Computed values

We ran r²SCAN+rVV10 on a Hf atom (in C4H14HfN3; bonded to 3 N, and to 2 N of the surface) of the adsorbed product of the step N-Hf(NMe2)3* + NH3 → N-Hf(NH2)(NMe2)2* + HNMe2 (earlier: Hf(NMe2)4 binds at N-H and loses NMe2 as HNMe2) on β-Si3N4 (0001) with surface densities of 6.0 nm⁻² for NH2 and 6.0 nm⁻² for NH (adsorption density 0.67 nm⁻²) (remark: the product may have lower forms) and found that its Hf-N bond length (min) is 2.05 angstrom, its maximum bond distance r_max(Hf–N) is 2.11 angstrom, its shortest Hf–N bond length to the surface is 2.12 angstrom, its longest Hf–N bond length to the surface is 2.55 angstrom and its vertical offset Δz from the highest non-H atom of the pre-adsorption surface is 1.5 angstrom.
When a Hf atom (in C6H16HfN2; bonded to 2 N, and to 3 O of the surface) of the adsorbed product of the step O-H* + O-Hf(NEtMe)3* → (O)2Hf(NEtMe)2* + HNEtMe (earlier: Hf(NEtMe)4 binds at O-H and loses NEtMe as HNEtMe) on hydroxylated m-HfO2(001) at a bridging OH coverage of 7.6 nm⁻² (adsorption density 0.95 nm⁻²) is calculated with r²SCAN+rVV10 (remark: the product may have lower forms), the Hf-N bond length (min) is 2.04 angstrom, the maximum bond distance r_max(Hf–N) is 2.22 angstrom, the shortest Hf–O bond length to the surface is 1.98 angstrom, the longest Hf–O bond length to the surface is 2.04 angstrom and the vertical offset Δz from the highest non-H atom of the pre-adsorption surface is 0.9 angstrom.
When a Hf atom (in a molecule with no bond to the surface; bonded to 4 N) of intact adsorbed Hf(NEt2)4 on hydroxylated α-cristobalite SiO2(101) (single silanols, 4.9 OH/nm²) (adsorption density 0.61 nm⁻²) is calculated with r²SCAN+rVV10 (remark: at best metastable, as a reacted form is lower), the Hf-N bond length (min) is 2.05 angstrom, the maximum bond distance r_max(Hf–N) is 2.07 angstrom and the vertical offset Δz from the highest non-H atom of the pre-adsorption surface is 3.1 angstrom.